Simulation summary

## Ni2SeTe (P4mm, #99)
PBE+D3(BJ) results
atomic volume: 18 A^3/atom

## Ga2AlNP2 (Imm2, #44), (100) surface plane, 5.5 Å thick film
GGA-PBE results
surface energy σ: 0.9 J/m2

## ZrTiCoSi2 (I-4m2, #119), (100) surface plane, 5.7 Å thick film
r2SCAN meta-GGA results
remark: doubtful: it includes the strain energy of another functional's geometry
surface energy σ: 1.9 J/m2

## Tl3Al3Se5Te (Cm, #8), Ti(Al) defect (site 3 of 3), on 1 of 9 sublattice sites
HSEsol results
remark: doubtful: the step to a band edge, which was taken from another method's bands, may not hold here
calculated widest DOS gap near the Fermi level EF: 1.241 eV
calculated electronic gap between occupied and empty levels: 1.241 eV